A germanium–silicon divacancy (V_Ge–V_Si) in zinc-blende Si0.5Ge0.5 (an ordered alloy, charge +1, spin 1/2, about Cs symmetry, nucleus: Si with 4 Ge at 2.40 Å, 11.8 Å from the atom with the most spin) was studied in HSE06 (remark: rough, as it's sensitive to the k-mesh; the isotropic part lacks core polarization), where its ²⁹Si HFC Axx (principal value of smallest magnitude) equals -8.72 MHz, its median-magnitude eigenvalue of A(²⁹Si) equals -9.36 MHz and its largest-magnitude principal value of the ²⁹Si hyperfine tensor equals -11.4 MHz.